{"formula": "C26H18Cl6N2O2", "sg": "P-1", "xc": "HSE06", "calculated min. direct gap [eV]": 2.77, "calculated band gap in the presence of spin-orbit coupling [eV]": 2.74}
{"formula": "Ba11W4O23", "sg": "P1, No. 1", "xc": "HSE06", "calculated min. direct gap [eV]": 4.59, "calculated band gap in the presence of spin-orbit coupling [eV]": 4.55, "calculated smallest direct gap including spin–orbit coupling (SOC) [eV]": 4.55}
{"formula": "Tl3SbO7", "sg": "Cmcm", "xc": "HSE06", "calculated min. direct gap [eV]": 0.44, "calculated band gap in the presence of spin-orbit coupling [eV]": 0.30, "calculated smallest direct gap including spin–orbit coupling (SOC) [eV]": 0.44}
{"formula": "C14H10FN3O", "sg": "P-1, No. 2", "xc": "HSE06", "calculated min. direct gap [eV]": 2.50, "calculated band gap in the presence of spin-orbit coupling [eV]": 2.48}
{"formula": "K2Mg3AcF12", "sg": "R-3m, No. 166", "xc": "HSE06", "calculated min. direct gap [eV]": 0.11}
{"formula": "C12H20F2GeN2O2", "sg": "C2/c, No. 15", "xc": "HSE06", "calculated min. direct gap [eV]": 6.22, "calculated band gap in the presence of spin-orbit coupling [eV]": 6.21}
{"formula": "RaThN2", "sg": "P63/mmc", "xc": "HSE06", "calculated min. direct gap [eV]": 1.40, "calculated band gap in the presence of spin-orbit coupling [eV]": 1.13, "calculated smallest direct gap including spin–orbit coupling (SOC) [eV]": 1.13}
{"formula": "Rb3Y2InS6", "sg": "C2/m, No. 12", "xc": "HSE06", "calculated min. direct gap [eV]": 3.16, "calculated band gap in the presence of spin-orbit coupling [eV]": 2.98}
{"formula": "RbKRuBr6", "sg": "C2, No. 5", "xc": "HSE06", "calculated min. direct gap [eV]": 1.83}
{"formula": "SrCa(O2)2", "sg": "C2, No. 5", "xc": "HSE06", "calculated min. direct gap [eV]": 5.63, "calculated band gap in the presence of spin-orbit coupling [eV]": 5.10}
{"formula": "C7H9BrCuN", "sg": "C2/c", "xc": "HSE06", "calculated min. direct gap [eV]": 2.72, "calculated band gap in the presence of spin-orbit coupling [eV]": 2.71}
{"formula": "C36H34N4O4", "sg": "P-1, No. 2", "xc": "HSE06", "calculated min. direct gap [eV]": 2.12, "calculated band gap in the presence of spin-orbit coupling [eV]": 2.05}
{"formula": "EuLuCuS3", "sg": "Cmcm, No. 63", "xc": "HSE06", "calculated min. direct gap [eV]": 1.59}
{"formula": "SrAl2(P2O7)2", "sg": "P-1, No. 2", "xc": "HSE06", "calculated min. direct gap [eV]": 7.32, "calculated band gap in the presence of spin-orbit coupling [eV]": 7.28}
{"formula": "K2SiS3", "sg": "C2/m, No. 12", "xc": "r2SCAN+rVV10", "calculated min. direct gap [eV]": 3.17}
{"formula": "Cu2(AsO4)Cl", "sg": "P21/m", "xc": "r2SCAN+U", "calculated min. direct gap [eV]": 1.81}